DFT results

* Ni2P2YZr (P63/mmc): r2SCAN meta-GGA electron–phonon coupling constant times mean square phonon energy (r2SCAN, including any spin–orbit correction) 143 meV², α²F-weighted log-average phonon energy from r2SCAN, including any correction for SOC 17.0 meV
* Sr2Al2SiO7 (Cmm2): a fit to the RPA's screening (on r2SCAN's bands) screening wavenumber 1.39 Å⁻¹
* HgInLu (P63mc): r2SCAN meta-GGA magnetic moment 0.00 μB per atom
* α-germanium monoselenide, temperature: 900, bands: hse06, doping: 20: Boltzmann transport at a constant relaxation time (r2SCAN's bands fitted to HSE06's, with spin-orbit coupling) constant-relaxation-time thermoelectric power for 10²⁰ electrons/cm³ at 900 K -301 μV/K, conductivity effective mass at an electron concentration of 10²⁰ cm⁻³ and 900 K 0.38 m₀, complexity factor Nv*K* at an electron doping level of 10²⁰ cm⁻³ and T = 900 K 8.5, maximum n-type power factor at 900 K (τ = 10 fs) 101.5 μW/(cm K²), peak thermoelectric power factor (PF) for electrons along the most favorable axis at 900 K with a constant relaxation time of 10 fs 159.5 μW/(cm K²), peak σS² along the most favorable axis relative to σS² along the least favorable axis at equal n-type doping (900 K) 2.6
* Lu3Al (P63/mmc), (20-21) surface: r2SCAN meta-GGA specific surface energy 1.18 J m⁻²
* Mg5Pd2In4 (P21/c): r2SCAN meta-GGA ρ 5.75 g cm⁻³, energy above the lowest-energy combination of other phases 7 meV/atom, cohesive energy Ec 2.77 eV/atom, DOS(EF) 0.34 per eV per atom
* tusionite (B2MnO6Sn): HSE06 hybrid DFT HSE06 birefringence at 193 nm 0.163, HSE06 refractive index at 193 nm 1.99
* PrNi2Bi2 (P4/nmm), (100) surface, no spin: r2SCAN+rVV10 specific surface energy 0.92 J m⁻²